- HgGa4As4S(1 3 0) in I-4: r2SCAN+rVV10 surface formation energy 0.80 J/m2
- bismuth manganese selenide Bi2MnSe4 in C2/m, (1 0 1) slab: r2SCAN surface formation energy 0.34 J/m2
- cesium neodymium manganese sulfide CsNdMnS3 in Cmcm, (1 3 0) slab: r2SCAN+rVV10 surface formation energy 0.49 J/m2
- zirconium osmium antimonide Zr6OsSb2 in P-62m: r2SCAN volume 21.9 A^3/atom
- Sc-Pt-Zn compound Sc3PtZn2 in P-3m1: the Boltzmann equation for a metal (r2SCAN, scaled by Ziman's formula, with PBEsol's spin-orbit correction) ρph(77 K) from Ziman's resistivity formula 9.99 μΩ cm
- rock-salt TiC in Fm-3m: r2SCAN r2SCAN electron-phonon resistivity at 300 K in the lowest-resistivity direction, including any SOC correction 11.70 μΩ cm
- Cs2ZrCl4F2 in C2/m: a learned potential, harmonic, on a structure that the potential relaxed and DFT didn't frequency of the softest zone-centre optic mode with a machine-learning interatomic potential (negative when imaginary) 43 cm-1, highest Γ-point phonon frequency without LO-TO splitting (machine-learning potential) 542 cm-1, lowest phonon frequency at cell-doubling wavevectors from a machine-learning potential (negative if imaginary) 20 cm-1, wavenumber of the largest imaginary mode from a machine-learned force field (written as negative, 0 if absent) 0 cm-1, phonon ω_max (MLIP) 576 cm-1, ⟨ωph⟩ (ML potential) 164 cm-1
- YZrFe4 in F-43m, (210) surface: r2SCAN surface formation energy 2.03 J/m2
- Si5Se6 in R-3m, no spin: r2SCAN+D4 ΔHf -0.05 eV/atom
- PdTe2 in P-3m1: r2SCAN total magnetic moment per atom 0.00 μB per atom
- LiAlGeTe4 in I-4: r2SCAN bulk modulus B 22 GPa
- Li-Ti-Pd compound LiTiPd6 in Fm-3m: r2SCAN bulk modulus B 164 GPa